LaPdBi (P4/nmm, #129), (001) surface by r²SCAN+rVV10 -> vacuum work function 2.92 eV